Computed values

CsTi24O6N21 (space group P-31m) by DFT-r2SCAN → net spin moment 0.00 μ_B/atom
magnesium hafnium nitride (MgHf3N) (space group Cmcm) by DFT-r2SCAN → net spin moment 0.00 μ_B/atom